Computed values

We ran PW91 on a neutral Ge vacancy in In2BaSiGe [I4mm, tetragonal] (25 atoms per supercell, pure elements as reference) (remark: doubtful: it includes the strain energy of another functional's geometry) and found that its formation enthalpy is -0.08 eV.